Compound	Space group	System	Functional	Remark	Result
m-HfO2	-	Nb replacing Hf neighboring Si replacing Hf (Nb_{Hf}–Si_{Hf}), net magnetization 2 μB (q = -1), 1 μB (q = -2), metastable geometry for q = -2	HSE	the host also self-traps holes; such energies were too low in their lab check	vertical transition energy for radiative hole capture, initial charge state -2 4.55 eV
amorphous 2:1:1 indium-gallium-zinc oxide	-	O atom (bonded to 2 In and 1 Ga at 1.90 to 2.07 Å), pristine, quenched model 8	HSE06 on r²SCAN geometries	such values missed their lab check; a learned potential made the glass	¹⁷O quadrupolar coupling constant C_Q 4.86 MHz
wurtzite GaN	P63mc	B on Ga's site next to a vacancy of N, charge +3, Cs symmetry, local vibrational mode: the 6th highest of 9, mostly of atoms other than the defect's B, in a phonon gap	r²SCAN	-	fraction of the mode's kinetic energy on an N atom 1.52 Å from the defect's B (larger fraction of 2 such atoms) 0.40; kinetic energy distribution (KED) fraction for the more weakly contributing of 2 N atoms located 1.52 Å from the defect B 0.31; squared amplitude of the normalized mass-weighted eigenvector on a N atom close to the defect 0.06; fraction of the mode's kinetic energy on one N atom 1.53 Å from the defect B atom 0.03; fractional contribution of the defect's boron atom to the kinetic energy of the mode 0.03
Rh(CH2CHCH2)(CO)2(ads) → Rh(CH2CCH2)(CO)2(ads) + H(ads) on Si-terminated RhSi(011), MnP structure with axes b < a < c, at an I precoverage of 7.6 nm⁻²	-	1.58 nm² surface supercell	rev-vdW-DF2	this method missed its lab check on clean surfaces' barriers; it binds differently on the clean surface	coverage-induced shift of the transition-state energy from its clean-surface value, both relative to the gas phase 3.44 eV
α-cristobalite SiO2(101) surface with 4.9 single silanol groups per nm²	-	N atom (in C4H13N2O3Si; bonded to 2 C and Si; one of 2 alike) of the adsorbed product of the step O-SiH(NMe2)2* + O3 → O-SiH(NMe2)(NMeCH2-OOOH)* (earlier: SiH(NMe2)3 binds at O-H and loses NMe2 as HNMe2), adsorbate coverage of 0.61 per nm²	r²SCAN+rVV10	the product may have lower forms	minimum N–C bond length 1.42 Å; maximum N–C bond length 1.47 Å; bond distance R(N–Si) 1.72 Å; height z (z = 0 at the top heavy atom of the adsorbate-free surface) 1.9 Å
inward transport of N at the Si-terminated C49-TiSi2(021) surface	-	axes a < c < b, 1.2 N atoms/nm², from its most stable site up to 2.37 Å deep to that 2.37 to 4.73 Å deep	RPBE + harmonic transition-state theory on rescaled rev-vdW-DF2 geometries and vibrations	not checked against measurements; the real surface would probably be partly covered by its own adatoms	log10 k (k in s⁻¹) at 200 °C -3.1; log10 k (k in s⁻¹) at 300 °C -0.3; log10 k (k in s⁻¹) at 400 °C 1.7
ZrSi2 grown by three-step thermal ALD on Si-terminated ZrSi2(021) (indexed with c < a < b) from ZrBr4, SiCl4 and H2 in that order	-	doses: 10 Pa for 2 s then 100 Pa for 10 s then 100 Pa for 10 s, with 5 s purges	a mean-field microkinetic model on r²SCAN+rVV10//rev-vdW-DF2 (worse than guessing on published processes)	this model missed its lab check; no growth of ZrSi2; that may be false, as this functional puts deposition too far uphill	net Si gain per ALD cycle at a substrate temperature of 100 °C 0.00 atoms/nm²; net Zr gain per ALD cycle at a substrate temperature of 100 °C 0.00 atoms/nm²; net Si gain per ALD cycle at a substrate temperature of 200 °C 0.00 atoms/nm²; net Zr gain per ALD cycle at a substrate temperature of 200 °C 0.00 atoms/nm²; net Si gain per ALD cycle at a substrate temperature of 300 °C 0.00 atoms/nm²; net Zr gain per ALD cycle at a substrate temperature of 300 °C 0.00 atoms/nm²
F_S in free-standing monolayer 2H-MoS2 under 2% biaxial compressive strain	-	-	HSE	not checked against measurements	zero-charge formation energy from gaseous F2 and α-S -0.42 eV
the reaction SiI* + H* → HI* + Si* on Si-terminated HfSi(210) (axes b < c < a)	-	-	r²SCAN+rVV10//rev-vdW-DF2	the same calculation in rev-vdW-DF2 missed its lab check; the path's real top is probably higher; only an estimate, as no saddle converged	E_act vs. separately adsorbed reactants 1.18 eV
the gas-phase ligand exchange GeH2(CH2CH3)2 + Zn(C2H5)2 → GeH(CH2CH3)3 + ZnH(C2H5)	-	-	ωB97M-V//ωB97X-D3(BJ)	not checked against measurements	enthalpy of activation at 298 K (singlet pathway, from separated reactants) 128.7 kJ/mol
H at the Σ5 (310)[001] symmetric tilt grain boundary in fcc Al	-	0.99 solute atoms per nm²	RPBE	the same calculation in r2SCAN missed its lab check	segregation energy at the most stable site, relative to the most stable site in bulk Al (negative = bound) -0.28 eV
4H-SiC	-	C-on-Si antisite defect neighboring O replacing C (C_{Si}–O_{C}), 4H polytype, charge +1, spin 1/2, on the hexagonal site of C and the quasi-cubic site of Si, about Cs symmetry, nucleus: Si with 4 C at 1.88 to 1.93 Å, 3.04 Å from the atom with the most spin, mean of 2 alike	PBEsol on HSE06 geometries	-	local spin population from Voronoi analysis 0.018 electrons
the reaction Si2H6* + Cl* → SiH3SiH2* + HCl* on Si-terminated TiSi(210) (axes b < c < a)	-	-	harmonic transition-state theory on rev-vdW-DF2	this method missed its lab check on barriers; an adsorbate has partly split; only an estimate, as no saddle converged	log10 k_fwd (s⁻¹ per site, unit coverages) at 200 °C 0.9; log10 k_fwd (s⁻¹ per site, unit coverages) at 300 °C 3.0; log10 k_fwd (s⁻¹ per site, unit coverages) at 400 °C 4.4
AlN(0001), with three F for every four top Al atoms, after replacing 3.0 N per nm² by 3 F each	-	reaction N(surface) + 3/2 F2(g) → 3 F(surface) + 1/2 N2(g), surface unit cell of 1.00 nm²	RPBE//r²SCAN+rVV10	not checked against measurements; a rebuilt layer, which a real surface needn't reach; the polar slab has an unscreened field	average reaction energy from zero to this coverage -10.83 eV
indium zinc oxide (amorphous, 1 In per 2 Zn)	-	O atom (bonded to 1 In and 2 Zn; 2.85 Å from the defect) at interstitial H (charge -1; as H on metal; nearest metals Zn at 1.6 Å, In at 1.8 Å, Zn at 2.3 Å, Zn at 3.3 Å and In at 3.4 Å)	HSE06 on r²SCAN geometries	such values missed their lab check; a learned potential made the glass; usually not the lowest form at this charge	¹⁷O quadrupolar coupling constant C_Q 3.88 MHz
zincite (ZnO)	-	S replacing O (S_{O}), net spin moment: 0 μB for charge +2, 1 μB for charge +1	HISS	one charge is never the lowest (negative U); one vibration describes it poorly; such values missed their lab check	effective vibrational energy ħΩ of the charge +2 state along the +2/+1 configuration coordinate 57 meV; effective vibrational energy ħΩ of the charge +1 state along the +2/+1 configuration coordinate 33 meV
antipolar orthorhombic (Pbca) Hf0.5Zr0.5O2 doped with 12.5 cat.% Y, charge-compensated by oxygen vacancies on 3.12% of the O sites	-	film constrained in plane to the (111) net of the polar phase, biaxially strained by -2%, own lowest-energy orientation, alloy modeled by one Hf14Zr14Y4O62 SQS	GGA-PBEsol	not checked against measurements	energy above the polar Pca2_1 film 6.9 meV per formula unit
hexagonal Ru	P63/mmc, no. 194	W-O pair (W on Ru's site and interstitial O), supercell: 96 sites, separation: 1.92 Å, shared host neighbors: none, Ru neighbors of O: 3	PBEsol on rescaled r²SCAN geometries	not checked against measurements; the interaction reaches far, so further shells and periodic images may matter	E_b (positive if bound) 0.359 eV
missing As atom with added F near the Al2O3-on-Ga-terminated-GaAs(001) interface	-	interface 1 (cation-terminated upper (001) face of GaAs under Al2O3), 1.7 Å into GaAs	HISS	one site in one model; the defect moves or rebonds away from this site; includes a wider rearrangement of the stack; a lower state of another sort isn't counted; not checked against measurements	detachment energy of fluorine as a free atom, with the charge state staying at +1 4.31 eV; binding energy relative to an isolated F atom (positive if bound) with the Fermi level at the valence band maximum of GaAs 5.23 eV
surface-hydroxylated anatase TiO2(001) (4.7 OH_t/nm²)	-	C atom (in C3H6O; bonded to O and 2 C, and to O of the surface) of reacted acetone (turned into C3H7O2 (with OH from the slab, on Ti)), adsorbate coverage of 0.78 per nm²	r²SCAN+rVV10	the real surface's full reconstruction is left out; other products may be lower	bond distance R(C–O) 1.43 Å; smallest bonded C–C distance 1.51 Å; maximum C–C bond length 1.52 Å; bond length between adsorbate C and surface O 1.42 Å; height z (z = 0 at the top heavy atom of the adsorbate-free surface) 1.4 Å
cleavage of AlH(CH3)I* into AlH(CH3)* and I* on Al/Cu-terminated η2-CuAl(001) (setting with b shortest and a longest)	-	-	r²SCAN+rVV10//rev-vdW-DF2	the same calculation in rev-vdW-DF2 missed its lab check	forward barrier E_a,fwd, referenced to the adsorbed reactant 0.36 eV; E_TS relative to the gas-phase reactant -1.99 eV
WCl6* → WCl5* + Cl* step on Si-terminated t-WSi2(112) at a CH3 precoverage of 4.8 nm⁻²	-	1.24 nm² surface supercell	harmonic transition-state theory on RPBE//rev-vdW-DF2	an adsorbed state may be short-lived; the barrier may be too high, as the path starts above the reactants' lowest state; the layer rearranges into a higher form than its reference, and a lower one may exist	log10 of the reverse reaction rate per site in s⁻¹ at unit coverages and 300 °C 7.9
NH2NH on Cl-precovered Ir(111) (7.8 Cl/nm²)	-	1.03 nm² surface supercell	rev-vdW-DF2	this method missed its lab check on clean surfaces; the search may have missed a lower arrangement of the layer	formation energy relative to NH3(g) and H2(g) 0.66 eV; change in adsorbate binding energy from the clean surface (positive = weakened, negative = strengthened) 0.32 eV
Si3H8 adsorbed on Si-terminated CoSi2(111) precovered with 2.7 Me-amd per nm²	-	1.49 nm² cell, Me-amd: N,N'-dimethylacetamidinate	r²SCAN+rVV10//rev-vdW-DF2	the same calculation in rev-vdW-DF2 missed its lab check on clean surfaces; the layer has a lower arrangement that the search missed	adsorbate binding energy (negative = attractive) -0.51 eV
gas-phase electron–HfCl4(PH3) collision process yielding the HfCl3(PH3)⁺ fragment ion, a neutral Cl atom and 2 free electrons	-	-	CCSD(T)//ωB97X-D3(BJ)	not checked against measurements	thermodynamic energy threshold E_thr at 0 K 11.19 eV
single Rh impurity in carbon-doped silicon oxide (SiCOH) with 25% CH2 bridging	-	ε_F = E_g/2, referenced to the VBM	PBEsol on r²SCAN geometries	not checked against measurements; the glass is a bond-switching model	preferred charge state 0.00 e
otherwise hydrogen-terminated Si(110) surface	-	band of the wag of H bonded to B and Ge (mixed with the rock of BH2 bonded to two Ge; twist of BH2 bonded to two Ge; one mode per cell) at the reacting site after the step B2H6(g) → BH3* + BH3(g) (at two bonded surface atoms (bare Ge and bare Ge)), 1.3 nm² supercell	r²SCAN+rVV10	the product may have lower forms	relative contribution of the named vibration to the band 42 %
the reaction SiIN(CH3)2* → SiN(CH3)2* + I* on Mo/Si-terminated tetragonal MoSi2(110)	-	-	harmonic transition-state theory on rev-vdW-DF2	this method missed its lab check on barriers; an adsorbate has partly split; the saddle has no imaginary mode on a rigid slab	log10 of the forward rate constant in s⁻¹ at 200 °C 12.8; log10 of the forward rate constant in s⁻¹ at 300 °C 13.0; log10 of the forward rate constant in s⁻¹ at 400 °C 13.1
atomic H adsorbate on Al-terminated Al3Ta(110) with a preadsorbed H density of 21.5 per nm²	-	1.4 nm² surface supercell	r²SCAN+rVV10//rev-vdW-DF2	the same calculation in rev-vdW-DF2 missed its lab check on clean surfaces; the layer rearranges into a higher form than its reference, and a lower one may exist; the layer is metastable	formation energy referenced to gas-phase H2 0.27 eV; change in adsorbate binding energy from the clean surface (positive = weakened, negative = strengthened) 0.22 eV
Al(iPr-amd)(CH3)2* → Al(CH3)2* + iPr-amd* over Al-terminated Ni2Al3(10-11)	-	iPr-amd: N,N'-diisopropylacetamidinate	optB88-vdW//rev-vdW-DF2	the same calculation in rev-vdW-DF2 missed its lab check; the saddle has no imaginary mode on a rigid slab; the barrier may be far too high, as the path may not begin at the reactant's lowest pose; the saddle is mainly another motion than the bond's breaking	forward barrier E_a,fwd, referenced to the adsorbed reactant 0.63 eV; E_TS relative to the gas-phase reactant -1.25 eV
gallium zinc oxide (amorphous, 2 Ga per 1 Zn)	-	Ga atom (bonded to 4 O; 3.96 Å from the defect) at an O vacancy with two H 3.4 and 5.8 Å away (charge +2; as one H on metal and a hydroxyl; the missing O was bonded to 2 Ga and 1 Zn; the metals nearest to the vacant site are Ga at 1.7 Å, Ga at 2.0 Å, Zn at 2.2 Å, Ga at 3.3 Å and Zn at 3.4 Å)	LAK on r²SCAN geometries	such values missed their lab check; a learned potential made the glass; includes a lasting rearrangement of the glass	nuclear quadrupole coupling constant C_Q of ⁷¹Ga -21.1 MHz
chd* → cyclo[CH2CHCHCHCHCH]* + H* over molybdenum (110) precovered with 3.6 N(CH3)2 adsorbates per nm²	-	1.12 nm² cell, chd: 1,3-cyclohexadiene	harmonic transition-state theory on optB88-vdW//rev-vdW-DF2	the same calculation in rev-vdW-DF2 missed its lab check on clean surfaces' barriers; the layer rearranges into a higher form than its reference, and a lower one may exist; any barrier to entering the layer is left out; may be too fast, as any rise to the separated fragments isn't counted	log10 of the reactive uptake coefficient at 300 °C, excluding site blocking by the layer 0.0